First-principles data

## Sn3SiO8 (P2/m)
DFT-r2SCAN results
formation energy: -2.1 eV per atom

## NbWAl10 (P312)
MACE-MPA-0 (machine-learned potential) results
formation energy: -0.2 eV per atom

## Hf3Si3N8 (R-3m)
DFT-PBE results
remark: doubtful: it includes the strain energy of another functional's geometry
formation energy: -1.1 eV per atom

## Sn5ZnO6 (Cm)
DFT-r2SCAN results
remark: doubtful: it includes the strain energy of another functional's geometry
formation energy: -1.3 eV per atom

## Cd2AsBr (R3m)
PBE+D3 results
formation energy: -0.4 eV per atom

## BaCdOS (Cmcm)
DFT-r2SCAN results
formation energy: -1.8 eV per atom

## MgAl4 (I4/mmm)
MACE-MPA-0 (machine-learned potential) results
formation energy: 0.0 eV per atom

## BiSbO2Te2 (Cmmm)
DFT-r2SCAN results
remark: doubtful: it includes the strain energy of another functional's geometry
formation energy: -0.5 eV per atom

## Fe2CoPd (P2/m)
PET-OMat-S (machine-learned potential) results
formation energy: 0.1 eV per atom

## Ta3NbWMo3 (Cmm2)
r²SCAN+rVV10 results
remark: doubtful: it includes the strain energy of another functional's geometry
formation energy: -0.1 eV per atom

## NaCu4S3 (P4/mmm)
DFT-PBEsol results
formation energy: -0.4 eV per atom

## NbMoN (P3m1)
DFT-PBEsol results
formation energy: -0.6 eV per atom